{"compound": "non-crystalline InGaZnO4 formed by cooling at 270 kelvin per picosecond", "system": "H atom (of a hydroxyl; nearest O at 0.975 and 2.48 Å; its O has Ga at 1.93 Å (which has 4 O), In at 2.35 Å (6 O)) at interstitial H (charge +1; as a hydroxyl; nearest metals Ga at 2.4 Å, In at 2.6 Å, In at 2.8 Å, Zn at 2.9 Å and Ga at 3.1 Å)", "method": "DFT (r2SCAN)", "remark": "such values missed their lab check, which had only other elements; a learned potential made the glass", "nuclear quadrupole coupling constant C_Q of ²H [MHz]": 0.274, "electric field gradient asymmetry parameter": 0.02}